| crystal | space group | system | functional | remark | calculated band gap [eV] | observed |
|---|---|---|---|---|---|---|
| Mo4V5CrCo2 | No. 12 | - | DFT (LDA) | - | 0.00 | - |
| CsReCl6 | No. 166 | at 1 GPa | DFT (LDA) | - | 0.00 | - |
| C12H10Cl2HgN2O4 | P-1 | at 1.5 GPa | HSE06+D3(BJ) | - | 3.19 | - |
| La3AuN3 | No. 123 | +2.25% axial strain in the [100] direction | HSE03+SOC | - | 0.00 | - |
| LaSc3As4Se4 | No. 6 | +0.75% (010) biaxial strain | N12 | - | 0.00 | - |
| CoRh2Se2O2 | Imma | - | hybrid DFT (HSE06) | - | 0.00 | - |
| CTe2 | P42/mnm | - | PBEsol+D3(BJ) | - | 0.76 | - |
| ZrFeCo4 | No. 216 | - | hybrid DFT (HSE06) | - | 0.00 | - |
| ordered Ga0.5Al0.5P0.5Sb0.5 | No. 26 | using the GaAlAsSb cell parameters | hybrid DFT (HSE06) | - | 0.80 | - |
| Fr4K2ICl5 | P-3m1 | at 2 GPa | HSEsol | - | 4.34 | - |
| RuBi4Br2 | No. 87 | +3% (110) biaxial strain | vdW-DF-cx | doubtful: the cells may differ in a second way, such as a distortion that only some of them made, so their differences needn't come from the stated change | 0.77 | - |
| ordered Sn0.5Si0.5S0.5Se1.5 | No. 11 | using the SnGeSSe3 cell parameters | HSE12 | - | 1.65 | - |
| Ga2Si2P3Br3 | - | free-standing 2D crystal | hybrid DFT (HSE06) | - | 2.90 | - |
| MgTiO3 | No. 99 | using the MgHfO3 cell parameters | GW (G0W0 from PBE) | - | 4.43 | unstrained MgTiO3 (R-3): band gap 3.7 eV (298 K) |
| Ta4FeCu3 | No. 123 | using the Zr4FeCu3 cell parameters | DFT (LDA) | - | 0.00 | - |
| epsilon-Cu3Sn | No. 59 | +1.2% shear deformation between [100] and [010] | MS-B86bl | - | 0.00 | unstrained Cu3Sn (phase not stated): band gap 0 eV (a metal, no gap) |
| ordered In0.875Ga0.125Se0.625S0.375 | No. 156 | at 1.5 GPa | r²SCANh | - | 1.28 | - |
| Hf3Ta2N5 | C2/m | +3.6% biaxial strain in the (001) plane | DFT (LDA) | - | 0.00 | - |
| SrCaAl2O5 | No. 8 | - | DFT (r2SCAN) | - | 3.92 | - |
| Ca2PtAu | Amm2 | +2.4% uniaxial strain along [100], other dimensions held | r²SCAN+SOC | - | 0.00 | - |
| Sr2SiCN4 | No. 12 | -0.8% (001) biaxial strain | HSE06@PBE | - | 2.56 | - |
| Sc2Se3 | No. 70 | +1% (001) biaxial strain | optB88-vdW | - | 0.63 | unstrained Sc2Se3 (Fddd): band gap 2.13 eV |
| Ca2TaCo4Si3 | No. 115 | using the Ca2TaIr4Si3 cell parameters | DFT (r2SCAN) | - | 0.00 | - |
| Ga6As5Sb | P3m1 | - | hybrid DFT (HSE06) | - | 0.51 | - |
| PtLi7 | No. 225 | +3% (001) biaxial strain | MS2 | - | 0.00 | - |
| Cr2AuSe4 | No. 227 | - | HSE03 | - | 0.00 | - |
| Sn3Br2I4 | No. 164 | at 2 GPa | vdW-DF-cx | - | 1.50 | - |
| Cr2AuN | No. 59 | - | DFT (PBEsol) | not the ground state; doubtful | 0.00 | - |
| YSc2In2N5 | No. 160 | uniaxial strain ∥ [0001]: +1.5%, transverse dimensions constant | DFT (PBEsol) | - | 0.60 | - |
| ordered CdSnS0.5Te1.5 | No. 123 | - | SCAN | - | 0.00 | - |
| SrBi2O6 | No. 162 | +2% axial strain in the [11-20] direction | GW (G0W0 from r²SCAN) | - | 2.80 | unstrained SrBi2O6 (PbSb2O6 type, P-31m): band gap 1.93 eV |
| C11H7AuIN | No. 2 | - | HSE06+D3(BJ) | - | 3.45 | - |